Simulation summary

Li on Mo's site in amorphous Mo2C, mean over sites by RPBE on r2SCAN geometries (remark: not checked against measurements; a learned potential made the glass; only 1 site gave a value; sites were chosen for an easy hop of the host's atom) => impurity–vacancy binding energy with a neighboring V_Mo (positive values mean attraction) 0.36 eV, barrier to jump into a neighbouring Mo vacancy 0.11 eV, vacancy-hop activation energy relative to Mo self-diffusion (migration barrier difference minus binding energy) -1.02 eV